Computed values

[r2SCAN] LiBi2PtO6 in P21/c: distance between the nearest platinum and oxygen atoms = 1.99 Å, distance between the nearest lithium and oxygen atoms = 2.08 Å, distance between the nearest bismuth and oxygen atoms = 2.28 Å
[r2SCAN] orthorhombic Co2SnP in Pmmn: distance between the nearest cobalt and phosphorus atoms = 2.17 Å, distance between the nearest cobalt and tin atoms = 2.65 Å
[r2SCAN] Sr6CuAg2 in C2/m: distance between the nearest strontium and copper atoms = 3.08 Å, distance between the nearest strontium and silver atoms = 3.28 Å
[r2SCAN] orthorhombic Pd6Cu2Au in Fmmm: distance between the nearest palladium and copper atoms = 2.66 Å, Pd–Pd nearest-neighbor distance = 2.69 Å, distance between the nearest palladium and gold atoms = 2.73 Å
[r2SCAN] rhombohedral Zr7PS12 in R-3: distance between the nearest zirconium and sulfur atoms = 2.49 Å, distance between the nearest zirconium and phosphorus atoms = 2.70 Å
[r2SCAN] Y6UO12 in R-3: distance between the nearest uranium and oxygen atoms = 2.08 Å, distance between the nearest yttrium and oxygen atoms = 2.21 Å
[r2SCAN] tetragonal ZrTi2Zn in P4/mmm: Ti–Ti nearest-neighbor distance = 2.92 Å, distance between the nearest zirconium and zinc atoms = 2.92 Å
[r2SCAN] BaY3Ru in P63/mmc: distance between the nearest yttrium and ruthenium atoms = 2.73 Å, distance between the nearest barium and yttrium atoms = 3.91 Å